Computed values

Ru in P6$_3$/mmc, No. 194, S interstitial at a basal ⟨a⟩ edge dislocation, b = 1/3⟨11-20⟩, line direction ⟨1-100⟩, slip plane (0001), one defect per 9.3 Å of dislocation line by DFT-PBEsol → nearest-neighbor distance of S at the dislocation core 2.2 angstrom, Löwdin charge on S at the dislocation core 0.16 e, distance r from the core center, most stable site 2.3 angstrom, excess Voronoi volume of the lowest-energy site, evaluated in the undecorated dislocation core 7.3 %